Calculated properties

crystal & space group & case & method & remark & result \\
\hline
the aqueous cleavage of the Ge-Ge bond of Ge(OGeH3)(GeH3)2-GeH3 (a cluster model of germanium under its native oxide) by F⁻ & - & 3 further explicit waters, etchant at 1 mol/L, direct path with no adduct & LC-ωPBE-D3(BJ)/SMD//B3LYP-D4 & this method missed its lab check; ωB97M-V's barriers for Ge and SiGe are far above those from measured etch rates & Gibbs free energy barrier at 25 °C (largest rise from the reactants or any preceding minimum) 152.3 kJ mol⁻¹; log10(k_Eyring/s⁻¹) per bond at 25 °C with 1 mol/L etchant -13.9 \\
Ti2N & P42/mnm & B migration by the interstitial mechanism, at the highest saddle for diffusion along [001], B next to 4 Ti and 4 N & r2SCAN meta-GGA & - & lower B vibrational frequency ħω normal to the jump path in a rigid host lattice 88 meV; upper local-mode energy ħω_⊥ of boron transverse to the path (frozen host) 88 meV \\
polar orthorhombic (Pca21) HfO2 with Al on 3.12% of the cation sites, Sc on 3.12% of the cation sites and compensating vacancies on 1.56% of the O sites & - & stress-free, one quasi-random Hf30AlScO63 cell, single domain, axis 1 the long one and 3 along the polarization as counted from fluorite & DFT-LDA & not checked against measurements & C44 91 GPa; C55 87 GPa; C66 133 GPa \\
GaAlAs2 (P-4m2) with C on 1.56% of the As sites (3.4×10²⁰ cm⁻³) & - & ordered alloy, periodic array of neutral dopants, at the undoped r2SCAN lattice, no spin-orbit coupling & TASK on r²SCAN geometries & not checked against measurements & EV − EF 0.120 eV; CBM position above EF 2.089 eV \\
a-InZnO (In:Zn = 1:1) & - & 11 O atoms (those within 4 Å of the defect) at interstitial H (charge -1; as H on metal; nearest metals In at 1.8 Å, In at 1.9 Å, Zn at 2.9 Å, Zn at 3.0 Å and Zn at 3.2 Å) & r2SCAN meta-GGA & not checked against measurements; a learned potential made the glass; usually not the lowest form at this charge; without the cell's charged background, about 0.2 eV higher per unit of positive charge & mean O 1s binding energy shift in the initial-state approximation, relative to the same atoms without the defect -0.19 eV \\
dissociation of adsorbed HCHO to adsorbed CH₂ and O on Rh(111) with 1.9 preadsorbed acetylacetonate ligands per nm² & - & 1.57 nm² cell, acac: acetylacetonate & optB88-vdW//rev-vdW-DF2 & the same calculation in rev-vdW-DF2 missed its lab check on clean surfaces' barriers; any barrier to entering the layer is left out & saddle-point energy with respect to the gaseous reactant -0.07 eV \\
reaction Ni(CH2CHCH2)2* → Ni(CH2CHCH2)* + CH2CHCH2* on Ni-terminated δ-Ni2Si(100) (axes b < a < c) precovered with 6.7 CH3 per nm² & - & 1.05 nm² cell & harmonic transition-state theory on RPBE//rev-vdW-DF2 & the layer rearranges into a higher form than its reference, and a lower one may exist; DFT didn't follow the whole path; may be too fast, as any rise to the separated fragments isn't counted; the reactant is unbound in this method, so this means little & log10 of the forward rate constant in s⁻¹ at 200 °C -18.7; log10 of the forward rate constant in s⁻¹ at 300 °C -13.5; log10 of the forward rate constant in s⁻¹ at 400 °C -9.9 \\
H diffusion along the Σ13 (431)[-111] symmetric tilt grain boundary in bcc Mo & - & - & RPBE & the same calculation in r2SCAN missed its lab check & E_seg relative to the most stable bulk Mo site (negative = bound) -0.73 eV \\
reaction CH₃C(CH)O* + O* → CH₃C(C)O* + OH* on the Pt(111) surface & - & - & harmonic transition-state theory on RPBE//rev-vdW-DF2 & a lower path, on which other bonds change too, may exist & log₁₀(k1/s⁻¹), forward step, per site with θ = 1 for each adsorbed reactant, T = 200 °C -0.4; log₁₀(k1/s⁻¹), forward step, per site with θ = 1 for each adsorbed reactant, T = 300 °C 2.1; log₁₀(k1/s⁻¹), forward step, per site with θ = 1 for each adsorbed reactant, T = 400 °C 3.8; log10 of the reverse reaction rate per site in s⁻¹ at unit coverages and 300 °C -2.5 \\
HfZrO4 & Pc & Si on Hf's site next to interstitial O, polar orthorhombic phase, Hf and Zr in alternate (001) planes, charge +1, spin 1/2, about C1 symmetry, nucleus: Zr with 7 O at 2.03 to 2.31 Å, 2.91 Å from the atom with the most spin & DD-PBE0 on HSE06 geometries & this charge is never the stable one; the isotropic part lacks core polarization & axial hyperfine parameter b of ⁹¹Zr (defined by A∥ = a + 2b) -1.81 MHz \\
HfS2 (P-3m1) with Nb on 11.1% of the Hf sites (1.7×10²¹ cm⁻³) & - & bulk layered crystal, periodic array of neutral dopants, at the undoped r2SCAN+rVV10 lattice, no spin-orbit coupling & HSE06 on r²SCAN+rVV10 geometries & not checked against measurements; its carriers are neither clearly free nor bound & computed centroid of the second-lowest majority-spin impurity band in the band gap, measured from the valence band maximum 1.36 eV; computed minimum energy of the second-lowest majority-spin defect band within the gap, measured from the valence-band edge 1.00 eV; computed top of the second-lowest in-gap impurity band (majority spin) vs. VBM 1.51 eV; fractional occupancy of the second-lowest impurity band in the band gap, majority spin 25 %; share on Nb of the second-lowest majority-spin impurity band in the gap 63 %; site-projected weight on the neighbors of Nb (second in-gap impurity band from the bottom, majority spin) 19 % \\
HfO₂:Al,W (6.25 and 3.12 cat%, respectively) in the monoclinic P21/c phase & - & stress-free, one quasi-random Hf29Al2WO64 cell & DFT-LDA & not checked against measurements & smallest of the three pseudocubic lattice parameters 5.026 angstrom; middle pseudocubic lattice parameter 5.096 angstrom; maximum pseudocubic lattice parameter 5.220 angstrom \\
ZrO₂ (tetragonal, P42/nmc) with [Ce] = 12.5% of cation sites and the dopants filling consecutive cation planes normal to the FE-phase a axis one by one & - & stress-free, Zr28Ce4O64 cell & HSE06 hybrid DFT & not checked against measurements & computed Eg (counting any defect levels) 4.20 eV \\
interstitial Be in organosilicate glass (SiCOH) with a CH3/Si ratio of 2/3 & - & charge 0, mean over cells & DD-PBE0 on r²SCAN geometries & not checked against measurements; the glass is a bond-switching model; charge or spin leaves the guest in some cells; a lower path may be missing & migration energy barrier to a distance of 10 Å, referenced to the lowest site 3.58 eV \\
amorphous Ga2O3 & - & Ga atom (bonded to 6 O; 2.33 Å from the defect) at interstitial H (charge +1; as a hydroxyl; nearest metals Ga at 2.3 Å, Ga at 2.4 Å, Ga at 2.7 Å, Ga at 2.7 Å and Ga at 3.0 Å) & r2SCAN meta-GGA & such values missed their lab check; a learned potential made the glass & NQCC C_Q for Ga-71 -17.0 MHz; electric field gradient asymmetry parameter 0.72 \\
amorphous InGaZnO4 with 6.9 OH per nm² & - & Cl atom (in BCl; bonded to B) of the adsorbed product of the step O-H* + O-BCl2* → (O)2BCl* + HCl (earlier: BCl3 binds at O-H and loses Cl as HCl), coverage 0.86 per nm² & r²SCAN ΔSCF on r²SCAN+rVV10 geometries & its lab check passed, but had no case like this; one small patch, and a learned potential made the glass; the surface is metastable, as it has a lower form; the product may have lower forms & BE(Cl 2p3/2) relative to E_vac of the surface prior to adsorption (single-line experimental calibration) 204.03 eV \\